- B2HfNi5 (space group Immm): r²SCAN per-atom electron population of the occupied Hf(5d) states 3.0, Hf 5d-band center vs. E_F (occupied states) -3.20 eV, per-atom electron population of the occupied Ni(3d) states 8.8, Ni 3d-band center vs. E_F (occupied states) -2.45 eV, per-atom electron population of the occupied B(2p) states 2.8, B 2p-band center vs. E_F (occupied states) -4.47 eV
- NpO6RbSr2 (space group P2_1/c): r²SCAN per-atom electron population of the occupied Rb(4p) states 6.0, DOS-weighted average of E − E_VBM over occupied Rb 4p states -9.41 eV, per-atom electron population of the occupied Np(6d) states 1.8, DOS-weighted average of E − E_VBM over occupied Np 6d states -2.97 eV, per-atom electron population of the occupied Np(5f) states 3.5, DOS-weighted average of E − E_VBM over occupied Np 5f states -1.83 eV